Compound; Symmetry; System; Functional; Density of states within about 0.4 eV of the Fermi level [states/eV per atom]
Ca2Ge4PdPt3; No. 115; neutral Pd on the Pt site (Pd_Pt) (4-fold site), 30-site supercell; r²SCAN-L; 0.459